First-principles data

SnBe₄Li₈Ge₃ in P4̄3m was studied in DFT-PBEsol (remark: doubtful: the gap is so narrow that the bands may be crossed or inverted), where its theoretical bandgap equals 0.04 eV. Within hybrid DFT (HSE06), the Ga₆VTi₅(001) surface in Immm (5.8 Å slab) is found to have a theoretical bandgap of 0.00 eV. Within PBEsol+DMFT, AlInNi₆ in P4/mmm is found to have a theoretical bandgap of 0.00 eV. the rock-salt indium monoselenide(001) surface (17.4 Å slab) was studied in HSE12s, where its theoretical bandgap equals 0.00 eV. As measured, bulk InSe (phase not stated) has a band gap of 1.25 eV. Tl₂SrBaI₆ in R3 was studied in DFT (r2SCAN), where its theoretical bandgap equals 3.93 eV. the PbTe₃(100) surface in P4/nmm (8.9 Å slab) was studied in HSE12, where its theoretical bandgap equals 0.00 eV. Within hybrid DFT (HSE06), the Au₅Y₄La(110) surface in P4/mmm (10.0 Å slab) is found to have a theoretical bandgap of 0.00 eV. Within PBEsol+DMFT, the (100) surface of CaRhCoP2 in I-4m2 (3.9 Å film) is found to have a theoretical bandgap of 0.00 eV. Within r2SCAN+D3(BJ)-ATM, silver thioarsenate (Ag₃AsS₄) in I4̄2m is found to have a theoretical bandgap of 0.79 eV. the Fr₅HF₄(001) surface in I4/m (6.1 Å slab) was studied in HISS, where its theoretical bandgap equals 3.58 eV. HgBeS₂ in Pmn2₁ was studied in GW (G₀W₀@PBE), where its theoretical bandgap equals 1.94 eV. Within hybrid DFT (HSE06), AuAg₃Cs₆I₂ in C2 is found to have a theoretical bandgap of 2.09 eV. Within hybrid DFT (HSE06), the Rh₃W(101̄1) surface in P6₃/mmc (6.4 Å slab) is found to have a theoretical bandgap of 0.00 eV. A (110) slab of niobium mononitride (NbN) in I4₁md (4.1 Å slab) was studied in hybrid DFT (HSE06), where its theoretical bandgap equals 0.00 eV. In the lab, bulk NbN (phase not stated) shows a band gap of 0 eV (a metal, no gap). Al₂GaIn₃AsP₅ in Cm was studied in HSE12s, where its theoretical bandgap equals 2.08 eV. Within r2SCAN+rVV10, NiSe₆F₂ in C2/m is found to have a theoretical bandgap of 0.77 eV.